Calculated properties

the (100) tetragonal TiTa$_8$ surface (I4/mmm) (thickness t = 9.8 Å) was studied in r²SCAN, where its ⟨d$_{NN}$⟩ equals 2.771 angstrom, its extent of the slab's atomic coordinates along the surface normal equals 7.855 angstrom and its minimum interatomic distance equals 2.725 angstrom.